Simulation summary

We ran transition-state theory on rev-vdW-DF2//r²SCAN+rVV10 on the reaction [C11H19O2]* + Ru(EtCp)2 → EtCp* + [C11H19O2]Ru(EtCp)* (Ru(EtCp)2 = bis(ethylcyclopentadienyl)ruthenium) at a full inhibitor layer of 2,2,6,6-tetramethyl-3,5-heptanedione (enol) (bound by Hthd → C11H19O2* + ½ H2; 1.7 per nm²), less one molecule per cell, on bare TiN(100) slab (in-plane cell area 1.78 nm², pressure of the gas 10 Pa) (remark: not checked against measurements; from a constrained structure, not a true saddle; its electronic state is in doubt; the final products' energy is unknown; with estimated vibrations) and found that its log10 of the site-normalized net reaction rate in s⁻¹ at 150 °C, with competing channels neglected is -53.8, its log10 of the site-normalized net reaction rate in s⁻¹ at 250 °C, with competing channels neglected is -43.8 and its log10 of the site-normalized net reaction rate in s⁻¹ at 350 °C, with competing channels neglected is -36.9.
We ran transition-state theory on HSE06-D3(BJ)//r²SCAN+rVV10 on butanethiol adsorbed on OH-covered m-HfO2(-111) (terminal hydroxyls: 2.3 nm⁻², bridging hydroxyls: 2.3 nm⁻²) (1.31 nm² periodic slab model) (remark: not checked against measurements) and found that its Arrhenius activation energy of molecular desorption at 250 °C is 1.26 eV, its log10 of the rate constant for non-dissociative desorption in s⁻¹ at 150 °C is 3.0, its log10 of the rate constant for non-dissociative desorption in s⁻¹ at 250 °C is 5.9, its log10 of the rate constant for non-dissociative desorption in s⁻¹ at 350 °C is 7.8 and its log10 of the rate constant for non-dissociative desorption in s⁻¹ at 450 °C is 9.2.
We ran transition-state theory on rev-vdW-DF2//r²SCAN+rVV10 on the reaction HfCp2Me2 → C12H15Hf* + H* (by C-H scission; HfCp2Me2 = bis(cyclopentadienyl)dimethylhafnium) at a full inhibitor layer of aniline (bound by aniline → C6H6N* + ½ H2; 1.9 per nm²) on bare Ru(0001) (1.57 nm² cell, gas at 10 Pa) (remark: not checked against measurements; with estimated vibrations) and found that its Arrhenius parameter E_a for the rate constant from the adsorbed state at 250 °C is 0.18 eV, its log10 of the rate constant from the adsorbed state in s⁻¹ at 250 °C is 8.8, its lg(k_rev/s⁻¹), T = 250 °C is 5.3 and its log10 of the fraction of impinging molecules that react at 250 °C is -3.1.
When the reaction [C7H5O2]* + MoCl5 → Cl* + [C7H5O2]MoCl4 at a full inhibitor layer of benzoic acid (bound by PhCOOH + OH* → C7H5O2* + H2O; 3.4 per nm²) on amorphous SiO2 surface bearing 4.1 OH groups per nm² (1.45 nm² periodic slab model) is calculated with r²SCAN+rVV10 (remark: one patch of a glass that a learned potential made; the slab has a lower form), the d(Mo–O) of the reacting pair at the TS is 2.28 Å, the d(Cl–Si) of the reacting pair at the TS is 2.25 Å, the d(Mo–Cl) of the reacting pair at the TS is 2.51 Å and the d(O–Si) of the reacting pair at the TS is 2.07 Å.
We ran transition-state theory on optB88-vdW//r²SCAN+rVV10 on the reaction Ru(tmm)(CO)3 → Ru(CO)3* + tmm* (Ru(tmm)(CO)3 = tricarbonyl(trimethylenemethane)ruthenium) at a full inhibitor layer of 1,2,4-triazole (bound by triazole → C2H2N3* + ½ H2; 5.4 per nm²) on bare Cu(111) surface (in-plane cell area 1.48 nm², pressure of the gas 10 Pa) (remark: not checked against measurements; a lower path may exist; from a constrained structure, not a true saddle; the inhibitors move aside, over an unknown barrier; with estimated vibrations) and found that its log10 of the rate constant from the adsorbed state in s⁻¹ at 250 °C is -5.8.